Calculated properties

1. Ca₉Bi₃N₂ (P-3m1), (10-10) facet, terminated by a half-occupied layer of CaBi over 2 Ca: r2SCAN+rVV10 directionally averaged tensile surface stress 0.5 N/m
2. La2Ni2Zn (Immm), (101) surface, ending in half a plane of Zn over La: DFT-r2SCAN directionally averaged tensile surface stress 1.4 N/m
3. Bi₃ScSe₆ (P2₁/m), (001) facet, terminated by Se over Se, Bi and Bi: r2SCAN+rVV10 directionally averaged tensile surface stress 0.1 N/m
4. Ti₃O₂ (R-3c), (10-10) facet, terminated by Ti₃O₂ over Ti₃O₂: DFT-r2SCAN directionally averaged tensile surface stress 0.3 N/m
5. Y₃Ag₂Au (P4/mmm), (103) facet, terminated by Y₃Ag₂Au over Y₃Ag₂Au: DFT-r2SCAN directionally averaged tensile surface stress 1.0 N/m
6. Pb₃O₄ (P4₂/mbc), (100) facet, terminated by Pb (out of PbO₂) over 2 O (out of PbO₂) and Pb: DFT-r2SCAN directionally averaged tensile surface stress 0.0 N/m
7. SrV(BO3)2 (P-1), (10-1) surface, ending in O over half a plane of Sr and B: r2SCAN+U directionally averaged tensile surface stress 1.0 N/m
8. Magnéli phase V₈O₁₅, (001) facet, terminated by O over V₂O, O and O: DFT-r2SCAN directionally averaged tensile surface stress 1.5 N/m
9. Sc₃Rh₄Cu (R-3m), (10-11) facet, terminated by a half-occupied layer of Cu over Rh: DFT-r2SCAN directionally averaged tensile surface stress 1.7 N/m
10. NaPrTe₂ (Fd-3m), (100) facet, terminated by NaPrTe₂ over NaPrTe₂: r2SCAN+rVV10 (remark: 4f levels left out) directionally averaged tensile surface stress 0.4 N/m
11. CaMnSb2 (P4/nmm), (101) surface, ending in Sb over MnSb: r2SCAN+rVV10 directionally averaged tensile surface stress 0.4 N/m
12. Rb₂Li₂GeO₄ (P-1), (101) facet, terminated by Li over 2 Rb: DFT-r2SCAN directionally averaged tensile surface stress 0.5 N/m